interstitial H at the asymmetric 70° grain boundary (10 -6 -4 1)/(8 -6 -2 -9) in hcp Ru, site ranked 14 of 112 from the most stable by a learned potential, 0.99 solute atoms per nm²; r2SCAN; shortest H–Ru interatomic distance 1.86 Å; net Bader charge of the H solute atom -0.21 e; volume of the Voronoi polyhedron around the H solute 8.9 Å³